## Sr₂PAt in R-3m, silicon-on-phosphorus substitution, 1 in 7
mBEEF results
total magnetization of the cell: 0.995 μB
maximum local spin moment: 0.196 μB

## BaGa intermetallic in R-3m, neutral oxygen in an interstitial position, 28-atom cell
r2SCAN meta-GGA results
remark: doubtful: the moment doesn't fit the electron count, so bands are partly filled on this k-mesh
total magnetization of the cell: 1.25 μB
maximum local spin moment: 0.019 μB

## W3MoS7Se in Pm, neutral W-on-S antisite (site 5 of 7), 24-atom cell
rVV10 results
total magnetization of the cell: 2 μB
maximum local spin moment: 1.211 μB

## Rb₂PbTe₂ (rubidium lead telluride) in Ibam, neutral vacancy on the rubidium sublattice, 30-atom cell
r2SCAN meta-GGA results
total magnetization of the cell: 1 μB
maximum local spin moment: 0.136 μB

## HfAt₄ in P-1, neutral vacancy on the astatine sublattice (1-fold site), 30-atom cell
DFT (PBEsol) results
total magnetization of the cell: 1 μB
maximum local spin moment: 0.522 μB

## layered LiCrO2 in R-3m, P substituting for O, 1 in 14
DFT (PBEsol) results
remark: not the ground state
total magnetization of the cell: 20 μB
maximum local spin moment: 2.349 μB

## LiGaMn₂O₆ (lithium gallium manganese oxide) in R3, neutral vacancy on the oxygen sublattice (site 1 of 2), 40-atom cell
GAM results
total magnetization of the cell: 26 μB
maximum local spin moment: 3.569 μB

## SrB₂PbO₆ in R-3, neutral vacancy on the strontium sublattice, 40-atom cell
r2SCAN+rVV10 results
total magnetization of the cell: 2 μB
maximum local spin moment: 0.139 μB